Calculated properties

vdW-DF-cx run on WO3 (space group Cmcm), +2.4% biaxial strain in the (010) plane, other dimensions held finished: mean electron effective mass = 0.35 m_e; vs expt.: unstrained WO3 (P21/c): electron mass 0.9 m_e (298 K, approximate value)
GFN1-xTB (tight binding) run on karrooite (magnesium dititanate) (space group Cmcm) (remark: doubtful) finished: mean electron effective mass = 2.26 m_e
r2SCAN run on K2Li8TaNbO10 (space group P1) (remark: doubtful) finished: mean electron effective mass = 6.91 m_e
PBE+U run on LiLaZrTiO6 (space group P2/m) (remark: doubtful) finished: mean electron effective mass = 0.82 m_e
PBE run on Pb2SO5 (space group C2/m), -2% uniaxial deformation along [010] finished: mean electron effective mass = 0.58 m_e
PBEsol+D3(BJ) run on Cs6OI4 (space group R-3c) finished: mean electron effective mass = 0.35 m_e
PBEsol run on Cd2SeTe (space group Cm), (001) biaxial strain, ε = +2% finished: mean electron effective mass = 0.04 m_e
PBEsol run on cubic trilithium bismuthide, -1.5% uniaxial deformation along [111] finished: mean electron effective mass = 0.35 m_e
PBE run on Ti2Si3C5 (space group P3m1), +1% uniaxial strain along [0001], other dimensions held (remark: doubtful) finished: mean electron effective mass = 0.96 m_e
PBEsol run on GaIn6P7 (space group R3m) finished: mean electron effective mass = 0.06 m_e
PBE run on YLuSi2O7 (space group C2) finished: mean electron effective mass = 0.51 m_e
PBEsol run on B-α cesium tin triiodide, +2.4% uniaxial deformation along [111], cell otherwise fixed (remark: doubtful: the gap is so narrow that the bands may be inverted) finished: mean electron effective mass = 0.06 m_e
RPBE run on Al3P2As (space group Cm) (remark: doubtful) finished: mean electron effective mass = 0.33 m_e
GLLB-SC run on BaZrO3 (space group I4/mcm) finished: mean electron effective mass = 0.60 m_e
PBE+D3(BJ) run on In2SeS (space group P-3m1), (0001) biaxial strain, ε = -0.5% finished: mean electron effective mass = 0.11 m_e
PBE run on GaAlO3 (space group R3), (0001) biaxial strain, ε = +2.25% finished: mean electron effective mass = 0.30 m_e